## MoPd5 (10-10) in P-62m, no. 189, film thickness 16.5 Å
r2SCAN results
work function φ: 4.73 eV

## Hf2TaNbGe2 in Immm
SevenNet-l3i5 (machine-learned potential) results
bulk elastic modulus: 149 GPa

## Ta2WMn in P4/mmm
PBEsol results
volume: 15.3 Å³ per atom

## double perovskite strontium iron rhenium oxide in I4/m, no. 87
PBEsol results
remark: doubtful
magnetization M: 0.30 μB/atom
experiment: saturation moment per atom = 0.27 μB (double perovskite, 4.2 K)